First-principles data

Calculations on interstitial H in amorphous In-Sn oxide (In:Sn = 9:1) (153-atom sample no. 2, Fermi level at the conduction band minimum, against ½H2) with DD-PBE0 (remark: a learned potential made the glass; not checked against measurements) yield a formation energy E^f[X^q] of the lowest-energy site, q = +1 of -1.37 eV, an E_form at the most stable site (q = -1, hydride only for q = -1) of 0.86 eV and a formation energy of a hydroxyl with two nearby trapped electrons at the most stable site in charge state -1 of 0.35 eV. Calculations on the point defect Pb_Ge in cristobalite-like GeSe2 (No. 122) with HSE06 hybrid DFT (remark: spin-orbit coupling matters here, and is left out; the host's gap may be too narrow) yield a (0/2-) thermodynamic transition level above the valence band edge of 1.71 eV and a (0/2-) thermodynamic transition level below the conduction band edge of 0.74 eV. Calculations on a free-standing α-Al2O3(0001) slab (corundum, R-3c) with 7 cation layers (p(2×2), bare surfaces, 1 In_Al per 78 Å² cell in the first subsurface cation layer, hkl on a = 4.8, b = 4.8, c = 13.0 Å) with r2SCAN+rVV10 (remark: not checked against measurements) yield a mean bond-vector displacement upon doping in cation plane 1 from the face nearest the dopants of 0.08 Å, a mean bond-vector displacement upon doping in cation plane 2 from the face nearest the dopants of 0.06 Å, a mean bond-vector displacement upon doping in cation plane 3 from the face nearest the dopants of 0.02 Å, a mean bond-vector displacement upon doping in cation plane 4 from the face nearest the dopants of 0.01 Å, a mean bond-vector displacement upon doping in cation plane 5 from the face nearest the dopants of 0.00 Å and a mean bond-vector displacement upon doping in cation plane 6 from the face nearest the dopants of 0.00 Å. With DFT (PBEsol), we obtain for N diffusion along the coincidence interface of Mo(110) with bcc Ta(110) (domain matching at 9:8 surface unit cells, 19.5° twist, Ta carrying strains of 1.1% and 1.1%) (remark: the same calculation in r2SCAN missed its lab check; an idealized interface; metastable, as the host can rebuild around the defect; the defect probably lies lower away from the interface; an atom of the conductor has entered the other material) a ΔE(N_i) relative to the most stable N state there of 0.00 eV.